the reaction AlCl3* → AlCl2* + Cl* on Al-terminated RuAl(100) precovered with 1.9 tmm per nm² (1.07 nm² cell, tmm: trimethylenemethane) was studied in harmonic transition-state theory on r2SCAN+rVV10//rev-vdW-DF2 (remark: the same calculation in rev-vdW-DF2 missed its lab check on clean surfaces' barriers; the saddle has no imaginary mode on a rigid slab; the saddle is mainly another motion than the bond's breaking; may be too fast, as any rise to the separated fragments isn't counted), where its base-10 logarithm of the forward reaction rate constant in s⁻¹ at 200 °C equals -1.3, its base-10 logarithm of the forward reaction rate constant in s⁻¹ at 300 °C equals 1.1, its base-10 logarithm of the forward reaction rate constant in s⁻¹ at 400 °C equals 2.9 and its log10 of the reactive sticking coefficient at 300 °C, neglecting site blocking by the layer equals 0.0. Ir(CH2CHCH2)(CO)3* dissociation to Ir(CH2CHCH)(CO)3* + H* at the (100) surface of iridium was studied in harmonic transition-state theory on r2SCAN+rVV10//rev-vdW-DF2 (remark: the same calculation in rev-vdW-DF2 missed its lab check on barriers; it probably has a faster way to split), where its base-10 logarithm of the forward reaction rate constant in s⁻¹ at 200 °C equals 10.2, its base-10 logarithm of the forward reaction rate constant in s⁻¹ at 300 °C equals 10.7, its base-10 logarithm of the forward reaction rate constant in s⁻¹ at 400 °C equals 11.0, its log10 of the reverse rate constant in s⁻¹ at 300 °C, per site at unit coverages equals 4.1 and its log10 γ at 300 °C, γ = reaction probability per gas-surface collision equals 0.0. Within harmonic transition-state theory on rev-vdW-DF2, dissociation of adsorbed C2H5 into adsorbed CH3 and CH2 on the (110) surface of tetragonal MoSi2, Mo/Si-terminated (remark: this method missed its lab check on barriers) is found to have a base-10 logarithm of the forward reaction rate constant in s⁻¹ at 200 °C of -1.6, a base-10 logarithm of the forward reaction rate constant in s⁻¹ at 300 °C of 1.0, a base-10 logarithm of the forward reaction rate constant in s⁻¹ at 400 °C of 2.8 and a log10 of the reverse rate constant in s⁻¹ at 300 °C, per site at unit coverages of -0.1. the reaction Rh(EtCp)(chd)* → Rh(EtCp)* + chd* on Rh(111) precovered with 10.2 H per nm² (1.57 nm² cell, chd: 1,3-cyclohexadiene) was studied in harmonic transition-state theory on optB88-vdW//rev-vdW-DF2 (remark: the same calculation in rev-vdW-DF2 missed its lab check on clean surfaces' barriers; DFT didn't follow the whole path; may be too fast, as any rise to the separated fragments isn't counted), where its base-10 logarithm of the forward reaction rate constant in s⁻¹ at 200 °C equals -12.4, its base-10 logarithm of the forward reaction rate constant in s⁻¹ at 300 °C equals -8.5, its base-10 logarithm of the forward reaction rate constant in s⁻¹ at 400 °C equals -5.6 and its log10 of the reactive sticking coefficient at 300 °C, neglecting site blocking by the layer equals -14.0. the reaction AlH3(N(CH3)3)* → AlH3* + N(CH3)3* on Al-terminated θ-CuAl2(001) precovered with 1.1 iPr-amd per nm² (1.83 nm² cell, iPr-amd: N,N'-diisopropylacetamidinate) was studied in harmonic transition-state theory on r2SCAN+rVV10//rev-vdW-DF2 (remark: the same calculation in rev-vdW-DF2 missed its lab check on clean surfaces' barriers; may be too fast, as any rise to the separated fragments isn't counted), where its base-10 logarithm of the forward reaction rate constant in s⁻¹ at 200 °C equals 5.5, its base-10 logarithm of the forward reaction rate constant in s⁻¹ at 300 °C equals 6.9, its base-10 logarithm of the forward reaction rate constant in s⁻¹ at 400 °C equals 7.9 and its log10 of the reactive sticking coefficient at 300 °C, neglecting site blocking by the layer equals 0.0. Within harmonic transition-state theory on RPBE//rev-vdW-DF2, the reaction Ru(cod)(CO)3* → Ru(cyclo[CCH2CH2CHCHCH2CH2CH])(CO)3* + H* on Ru(0001) precovered with 10.1 H per nm² (1.59 nm² cell, cod: 1,5-cyclooctadiene) (remark: a bond is so stretched that an adsorbate may be little more than its pieces; a ligand is bound by another atom than usual; the barrier may be far too high, as the path may not begin at the reactant's lowest pose; the search may have missed a lower arrangement of the layer; only an estimate, as no saddle converged; may be too fast, as any rise to the separated fragments isn't counted) is found to have a base-10 logarithm of the forward reaction rate constant in s⁻¹ at 200 °C of 7.0, a base-10 logarithm of the forward reaction rate constant in s⁻¹ at 300 °C of 8.1 and a base-10 logarithm of the forward reaction rate constant in s⁻¹ at 400 °C of 8.8. Within harmonic transition-state theory on optB88-vdW//rev-vdW-DF2, CH3OH(ads) → CH2OH(ads) + H(ads) on Ti5Si3(0001) with mixed Si/Ti termination (remark: the same calculation in rev-vdW-DF2 missed its lab check on barriers; the program warned about an electronic state) is found to have a base-10 logarithm of the forward reaction rate constant in s⁻¹ at 200 °C of 5.7, a base-10 logarithm of the forward reaction rate constant in s⁻¹ at 300 °C of 6.8, a base-10 logarithm of the forward reaction rate constant in s⁻¹ at 400 °C of 7.6, a log10 of the reverse rate constant in s⁻¹ at 300 °C, per site at unit coverages of -7.5 and a log10 γ at 300 °C, γ = reaction probability per gas-surface collision of -0.4. Within harmonic transition-state theory on rev-vdW-DF2, the reaction MoH2Cp2* + H* → MoHCp2* + H2* on Mo(111) (remark: this method missed its lab check on barriers; an adsorbate's ring lies on the surface, and has nearly left its metal; the barrier may be far too high, as the path may not begin at the reactant's lowest pose) is found to have a log10 of the forward reaction rate per site in s⁻¹ at unit coverages and 200 °C of -17.5, a log10 of the forward reaction rate per site in s⁻¹ at unit coverages and 300 °C of -12.2 and a log10 of the forward reaction rate per site in s⁻¹ at unit coverages and 400 °C of -8.4. the reaction TiCpCl3* → Ti(cyclo[CCHCHCHCH])Cl3* + H* on Al-terminated γ-TiAl(110) precovered with 17.5 Al per nm² (1.37 nm² cell) was studied in harmonic transition-state theory on rev-vdW-DF2 (remark: this method missed its lab check on clean surfaces' barriers; an adsorbed state may be short-lived; the barrier may be too low, as DFT didn't follow the whole path; the saddle is mainly another motion than the bond's breaking; may be too fast, as any rise to the separated fragments isn't counted), where its base-10 logarithm of the forward reaction rate constant in s⁻¹ at 200 °C equals 0.4, its base-10 logarithm of the forward reaction rate constant in s⁻¹ at 300 °C equals 2.5 and its base-10 logarithm of the forward reaction rate constant in s⁻¹ at 400 °C equals 4.0. the reaction Pt(MeCp)(CH3)3* + H* → Pt(CH3)3* + MeCpH* on Pt(111) (MeCpH: 1-methylcyclopentadiene) was studied in harmonic transition-state theory on optB88-vdW//rev-vdW-DF2 (remark: the same calculation in rev-vdW-DF2 missed its lab check on barriers; only an estimate, as no saddle converged), where its log10 of the forward reaction rate per site in s⁻¹ at unit coverages and 200 °C equals 5.3, its log10 of the forward reaction rate per site in s⁻¹ at unit coverages and 300 °C equals 6.7, its log10 of the forward reaction rate per site in s⁻¹ at unit coverages and 400 °C equals 7.7 and its log10 of the reverse rate constant in s⁻¹ at 300 °C, per site at unit coverages equals -10.2. the reaction Si2Cl6* → 2 SiCl3* on Si-terminated CoSi2(111) precovered with 3.6 CO per nm² (1.12 nm² cell) was studied in harmonic transition-state theory on optB88-vdW//rev-vdW-DF2 (remark: the same calculation in rev-vdW-DF2 missed its lab check on clean surfaces' barriers; only an estimate, as no saddle converged; may be too fast, as any rise to the separated fragments isn't counted), where its base-10 logarithm of the forward reaction rate constant in s⁻¹ at 200 °C equals 2.1, its base-10 logarithm of the forward reaction rate constant in s⁻¹ at 300 °C equals 3.9, its base-10 logarithm of the forward reaction rate constant in s⁻¹ at 400 °C equals 5.2 and its log10 of the reactive sticking coefficient at 300 °C, neglecting site blocking by the layer equals -6.2. Within harmonic transition-state theory on RPBE//rev-vdW-DF2, the reaction Al(N(CH3)2)2* + ZrCpCl3* → Al(N(CH3)2)2Cl* + ZrCpCl2* on Al-terminated D023-ZrAl3(110) is found to have a log10 of the forward reaction rate per site in s⁻¹ at unit coverages and 200 °C of 6.4, a log10 of the forward reaction rate per site in s⁻¹ at unit coverages and 300 °C of 7.4, a log10 of the forward reaction rate per site in s⁻¹ at unit coverages and 400 °C of 8.1 and a log10 of the reverse rate constant in s⁻¹ at 300 °C, per site at unit coverages of 3.2.